Simulation summary

Formula, Symmetry, System, Theory, Remark, Result
amorphous SiO2 of low density, -, "one CO molecule, at one cell's lowest site, centred 3.02 Å from the nearest atom of the undisturbed glass, closest contact C to O 3.00 Å, at rest", r2SCAN+rVV10, the glass is a bond-switching model, net molecular charge (Bader) 0.00 e; separation of the bonded atoms in the molecule 1.137 angstrom; maximum atomic displacement of the glass 0.02 angstrom; glass-network distortion energy ΔE_dist 0.00 eV
amorphous SiBCN with 8% H (modelled as Si28B24N54C8H10), -, "reaction B-N + H2 → B-H + H-N of one molecule with one B-N bond, lowest found in a search over such bonds", rev-vdW-DF2 on r2SCAN+rVV10 geometries, "barely checked against measurements; the glass is a bond-switching model; this glass's gap and easiest reactions may be those of defects; probably about 0.2 eV too low, to judge by coupled cluster on molecules", transition state energy E_TS (referenced to the free gas and pristine glass) 0.66 eV
gas-phase dissociative ionization e⁻ + CoCl2(PMe3) → CoCl2⁺ + PMe3 + 2 e⁻, -, -, PBE0-D3(BJ)//ωB97X-D3(BJ), not checked against measurements, thermochemical threshold at 0 K 11.83 eV
gaseous B(iBu)Cl2, -, -, PBE0-D3(BJ), -, central-atom-to-ligand B-C distance 1.555 angstrom; central-atom-to-ligand B-Cl distance 1.752 angstrom; IAO net atomic charge on the central boron atom 0.23 e; Bader partial charge on the B centre 2.02 e
the reaction (CH3)2NNH2* → CH3N(CH2)NH2* + H* on Mo/N-terminated β-Mo2N(001), -, -, optB88-vdW//rev-vdW-DF2, the same calculation in rev-vdW-DF2 missed its lab check, transition-state energy relative to the adsorbed reactant 0.72 eV; TS energy vs. gas-phase reactant -1.18 eV
perovskite SrTiO3 with 1 Zn for Ti and 2 Nb for Ti in 8 formula units, -, "lowest arrangement found, stress-free, space group P4, pseudocubic axes a ≤ b ≤ c", DFT-LDA, "the same calculation in r2SCAN+rVV10 missed its lab check; functionals give different space groups; the cell is polar, so this may be a frozen ferroelectric's response; omits the quantum motion that keeps real SrTiO3 non-polar", soft TO mode frequency for E ∥ a 69 cm-1; polar soft-mode frequency ω_SM along b 69 cm-1; frequency of the soft mode polarized along c 130 cm-1; a-axis soft-mode contribution normalized to the a-axis ionic dielectric constant 0.79; fractional soft-mode contribution to ε_ion along b 0.79; c-axis soft-mode contribution normalized to the c-axis ionic dielectric constant 0.34
"Ga,Ta-codoped polar orthorhombic Hf0.5Zr0.5O2 (Pca2₁) with 12.5% Ga and 12.5% Ta on the cation sites", -, "stress-free, one Hf12Zr12Ga4Ta4O64 SQS, homogeneous ferroelectric reversal along the tetragonal-mediated path", r2SCAN+rVV10, the tetragonal structure is distorted, volume per cation site (TS) 33.26 Å^3; calculated energy band gap (at the transition state) 4.18 eV
electron-attachment-induced cleavage of vapor-phase MoO2 into neutral MoO and the atomic oxygen anion, -, -, r2SCAN-D4//ωB97X-D3(BJ), not checked against measurements, thermochemical threshold at 0 K 5.06 eV
dissociative electron attachment to gas-phase ZrCl4(C2H4) yielding ZrCl3(C2H4)⁻ + Cl, -, -, r2SCAN-D4//ωB97X-D3(BJ), not checked against measurements, thermochemical threshold at 0 K 1.59 eV
wurtzite GaN with Ca on 8.33% of the cation sites and Hf on 8.33% of the cation sites, -, "(0001) film at -2% biaxial strain, one quasi-random Ga40Ca4Hf4N48 cell", DFT (PBEsol), not checked against measurements, a-axis length 3.201 angstrom; cell length c 5.307 angstrom
Dy2O3, Ia-3, "B on Dy's site, on the 8a site with 6 O neighbours at a mean 2.28 Å", r2SCAN with HSE06 band edges, the host's gap may be too narrow; the carriers probably lie mostly on the host's atoms; 4f levels left out, (0/-) acceptor level above the valence band 5.08 eV; (0/-) acceptor level below the conduction band 0.37 eV
monoclinic P21/c Hf0.5Zr0.5O2 with 9.38% cation-site Zn doping and 4.69% of O sites vacant for charge compensation, -, "σ = 0, single SQS configuration, Zr15Hf14Zn3O61", HSE06 on r2SCAN+rVV10 geometries, not checked against measurements, ΔE relative to the polar Pca2_1 phase -59.8 meV per formula unit
Ru2Si, Pnma, interstitial O, RPBE + defect scattering theory, not checked against measurements, orientationally averaged specific residual resistivity (dilute limit) 34.4 μΩ cm per at.%
reaction Co(CH3C(CH2)CH3)Cl* → CoCl* + CH3C(CH2)CH3* on Al/Co-terminated CoAl(110), -, -, optB88-vdW//rev-vdW-DF2, this method puts whole depositions too far uphill; the program warned about an electronic state, reaction energy for separately adsorbed reactants and products -0.18 eV
gas-phase reaction [LuF3]2 → 2 LuF3, -, -, PBE0-D3(BJ), not checked against measurements, reaction enthalpy for dissociation at 298 K 262.7 kJ mol⁻¹; molar reaction entropy Δ_rS_m at 298 K and 1 bar 183 J/(mol K)
H-terminated Si(001)-(2×1) with nonrebonded SB steps, -, "reaction Si3H8(g) + H* → Si2H5* + SiH4(g) (exchange with a surface group; the molecule's Si atom gives one of its own H atoms to the leaving group, and takes the surface's) at a surface Si atom at a step's edge, 4.73 nm² slab cell", ωB97M-V//r2SCAN+rVV10 with a CCSD(T) cluster correction, not checked against measurements, "adsorption energy before reaction (negative if bound) -0.49 eV; overall reaction energy, from separated reactants to separated products -0.32 eV; energy change from separated reactants to products still adsorbed on the surface -0.53 eV; desorption energy of the gas-phase product 0.22 eV"
amorphous oxide with a metal composition of In:Ga:Zn = 1:3:2, -, "O atom (neighbours Ga at 1.83 Å (which has 4 O), Ga at 1.87 Å (4 O), Zn at 1.95 Å (3 O); 3.08 Å from the defect) at interstitial H (charge -1; as H on metal; nearest metals Zn at 1.7 Å, Zn at 1.7 Å, Ga at 2.8 Å, Ga at 3.0 Å and Ga at 3.4 Å)", r2SCAN ΔSCF, "not checked against measurements; a learned potential made the glass; usually not the lowest form at this charge; without the cell's charged background, about 0.2 eV higher per unit of positive charge", "E_B(O 1s) − ⟨E_B(O 1s, defect-free film)⟩ 0.27 eV"
polar o-ZrO2 with 3.12% of the cations replaced by Mg and 1.56% of the O sites left vacant as compensation, -, "polar-phase (111) in-plane lattice, ε_∥ = +2%, this phase in its lowest-energy epitaxial orientation, single quasirandom Zr31MgO63 supercell", DFT-LDA, not checked against measurements, energy relative to the polar orthorhombic Pca2_1 film 0.0 meV per formula unit
alpha-Ge, -, "Li interstitial defect (Li_i), +1 charge state, 1 × 10²⁰ defects per cm³, at 300 K within the relaxation time approximation, excluding scattering by free carriers", HSE06 (partly with r2SCAN force constants) + T-matrix and Boltzmann transport, the same calculation in r2SCAN missed its lab check on dopants that give free carriers, ν at 50% cumulative κ_L 1.3 THz; phonon MFP at 50% thermal conductivity accumulation 540 nm
dissociation of adsorbed HF into adsorbed F and H on Co/Si-terminated CoSi(100), -, -, harmonic transition-state theory on rev-vdW-DF2, this method missed its lab check on barriers, "decadic logarithm of the forward rate coefficient in s⁻¹ at 200 °C 8.3; decadic logarithm of the forward rate coefficient in s⁻¹ at 300 °C 8.8; decadic logarithm of the forward rate coefficient in s⁻¹ at 400 °C 9.3; log10(k_rev/s⁻¹) at 300 °C, per site at unit coverages 0.1; base-10 logarithm of the reactive sticking coefficient at 300 °C -3.1"
"organosilicate glass (SiCOH) in porous form (methyl:Si = 2:3, cell formula Si27C18O45H54)", -, "reaction Si-O + HBr → Si-Br + H-O of one molecule with one Si-O bond, site-averaged over 3 representative bonds", r2SCAN+rVV10, this method missed its lab check on reaction energies; the glass is a bond-switching model, "ΔE_rxn (vs. free molecule + empty glass, negative = favourable) 0.29 eV"
two-atom system of uncharged Sc and Ru in free space, -, "lowest electronic state found, relative to the separated-atom limit", scalar-relativistic MP2, "not checked against measurements; far from CCSD(T), as second order isn't enough", interatomic potential at 1.3 Å 15.31 eV; interatomic potential at 1.4 Å 5.222 eV
Al(CH3)3* + RuF5* → Al(CH3)3F* + RuF4* step on the (100) surface of RuAl with Al termination, -, -, harmonic transition-state theory on r2SCAN+rVV10//rev-vdW-DF2, the same calculation in rev-vdW-DF2 missed its lab check on barriers; a lower minimum lies just before the saddle; DFT didn't follow the whole path, "log10 of the forward rate constant in s⁻¹ at 200 °C, per site at unit coverages 11.4; log10 of the forward rate constant in s⁻¹ at 300 °C, per site at unit coverages 11.8; log10 of the forward rate constant in s⁻¹ at 400 °C, per site at unit coverages 12.2"
dissociative electron attachment to gas-phase C3F6 yielding CF3CFCF⁻ + F, -, parent molecule: hexafluoropropene, CCSD(T)//ωB97X-D3(BJ), not checked against measurements, thermochemical threshold at 0 K 2.61 eV